According to GGA-PBEsol, Ca2ScNbO6 [No. 225] has an enthalpy of formation of -3.10 eV/atom. At the optB88-vdW level, Lu2In2Se5S [No. 8] shows an enthalpy of formation of -1.23 eV/atom. At the rev-vdW-DF2 level, MoWGe4 [Cmmm] shows an atomic volume of 15.7 Å³/atom. At the DFT-LDA level, MgTl2Se4 [R-3m] shows a VRH shear modulus G of 13.27 GPa, a VRH Young's modulus of 36.06 GPa, a single-crystal elastic constant C11 of 59.14 GPa, a single-crystal elastic constant C12 of 35.33 GPa, a single-crystal elastic constant C13 of 27.60 GPa and a single-crystal elastic constant C33 of 84.72 GPa. At the GGA-PBEsol level, Ba2Mg3Al [No. 166] shows a single-crystal elastic constant C33 of 48.81 GPa, a single-crystal elastic constant C44 of 16.95 GPa, a directionally averaged bare plasma frequency of 3.311 eV, an in-plane Drude plasma frequency of 3.141 eV, a Drude plasma energy ħω_p along the c axis of 3.627 eV and a mean ρ0 × λ over crystal directions of 18.84 10⁻¹⁶ Ω m². At the PBEsol+DMFT level, Cu3Au-type TiIr3 shows a largest paramagnetic-state d-shell local moment at long times of 0.061 μB, a maximum equal-time d-shell moment of 1.565 μB and a quasiparticle mass enhancement of 1.015. According to HSE06+D3(BJ), HfTi2Te6 [No. 162] has a density of states within about 0.2 eV of the Fermi energy of 0.284 states/eV per atom, a VRH shear modulus G of 31.93 GPa, a VRH Young's modulus of 75.91 GPa, a single-crystal elastic constant C11 of 92.31 GPa, a single-crystal elastic constant C12 of 18.24 GPa and a single-crystal elastic constant C13 of 18.93 GPa. According to GGA-PBEsol, PbZn4Se3Te2 [No. 160] (on the lattice of CdZn4Se3Te2) has a theoretical E_gap of 0.62 eV. At the rVV10 level, Ti2SSe3 [Pm] (+3% uniaxial strain along [100]) shows a lattice constant a of 6.201 Å, a unit-cell edge length b of 3.531 Å, a c of 6.122 Å, a theoretical density of 4.519 g/cm3, an avg. NN distance rNN of 2.508 Å and a minimum first-shell coordination distance d_min of Se of 2.570 Å. At the r²SCAN level, Rb2HfIBr5 [I4mm] (+2.25% shear strain between [110] and [001]) shows a total energy per atom referenced to zero strain of 0.469 meV per atom and a σ_shear of 0.185 GPa. At the r²SCAN level, TaNbWZn [No. 139] shows a density of states within about 0.4 eV of the Fermi energy of 0.475 states/eV per atom, a frequency of the highest optical mode at Γ in the computed cell of 235.2 cm⁻¹ and a ΔE_mix vs. P4/mmm Nb2WZn and P4/mmm Ta2WZn of 0.600 meV per atom. At the optB86b-vdW level, ScPtZn2 [No. 225] (remark: doubtful: it includes the strain energy of another functional's geometry) shows an enthalpy of formation of -0.68 eV/atom. According to GGA-PBEsol, Ca3Se2Te [No. 164] (at 1 GPa) (remark: without LO-TO splitting) has a highest optical phonon frequency at Γ of 250 cm⁻¹. At the optB88-vdW level, RbTaSBr4 [No. 5] (remark: without LO-TO splitting) shows a highest optical phonon frequency at Γ of 489 cm⁻¹. According to GGA-PBEsol, SrMg2Sn2 [No. 139] has a single-crystal elastic constant C33 of 74.46 GPa, a single-crystal elastic constant C44 of 10.62 GPa, a directionally averaged bare plasma frequency of 3.182 eV, an in-plane Drude plasma frequency of 3.229 eV, a Drude plasma energy ħω_p along the c axis of 3.087 eV and a mean ρ0 × λ over crystal directions of 27.09 10⁻¹⁶ Ω m². According to optB86b-vdW, Ti3NbMoGa3 [No. 99] has a density of states within about 0.2 eV of the Fermi energy of 1.096 states/eV per atom. According to HSE, InAl3AsSb3 [Cm] (+3% biaxial strain in the (001) plane) has an atomic volume of 29.9 Å³/atom. According to HSEsol, Co3GeAl2 [No. 123] (remark: without LO-TO splitting) has a highest optical phonon frequency at Γ of 386 cm⁻¹. At the SevenNet-l3i5 (machine-learned potential) level, FeCo2Ir6 [No. 162] (remark: not the ground state) shows an atomic volume of 13.5 Å³/atom. At the MACE-MPA-0 (machine-learned potential) level, CuPbSb [P213] shows a VRH shear modulus G of 6.97 GPa, a VRH Young's modulus of 20.01 GPa, a single-crystal elastic constant C11 of 60.10 GPa, a single-crystal elastic constant C12 of 47.91 GPa, a single-crystal elastic constant C44 of 7.62 GPa and a frequency of the highest optical mode at Γ in the computed cell of 167.0 cm⁻¹. At the HSE level, Zr2Ni2GaSb [No. 122] shows an atomic volume of 17.9 Å³/atom. At the GGA-PBEsol level, NbZrTi2N4 [No. 25] shows a θD from the mean sound velocity of 718.0 K. At the vdW-DF3-opt1 level, GaAl3Sb3As [No. 160] shows an enthalpy of formation of -0.24 eV/atom. At the mBEEF level, RbK2I3 [No. 164] shows a me* of 0.38 m_0. According to G0W0+BSE, HfZr2TiO8 [No. 111] has a lowest direct exciton binding energy of 0.617 eV, an optical gap (lowest bright exciton) of 4.808 eV and a BSE refractive index at 589 nm of 2.312. At the r²SCAN level, RbBa2TaO5 [No. 71] (+0.8% biaxial strain in the (010) plane) shows a lattice constant a of 4.092 Å, a unit-cell edge length b of 6.490 Å, a c of 12.18 Å, a theoretical density of 6.379 g/cm3, an avg. NN distance rNN of 2.283 Å and a minimum first-shell coordination distance d_min of Ba of 2.666 Å. At the r2SCAN+rVV10 level, Pb2Hg2SeTe3 [R-3m] shows an enthalpy of formation of -0.26 eV/atom. At the r²SCAN level, CdHgSTe [Cm] shows a minimum first-shell coordination distance d_min of S of 2.530 Å and a longest S–X distance (X = first-shell neighbor) of 2.635 Å. According to GGA-PBEsol, BaLaTe2 [No. 166] (-1% biaxial strain in the (0001) plane) has a lowest zone-center optical phonon frequency (negative if imaginary) of 86.40 cm⁻¹. At the MACE-MPA-0+D3(BJ) (machine-learned potential) level, HfSeH2 [No. 166] (-1% biaxial strain in the (0001) plane) shows a lowest zone-center optical phonon frequency (negative if imaginary) of 50.23 cm⁻¹. At the DFT-LDA level, ScAg5 [No. 189] shows an enthalpy of formation of -0.16 eV/atom. At the r²SCAN level, NbVAu2Al2 [No. 12] shows an atomic volume of 16.2 Å³/atom.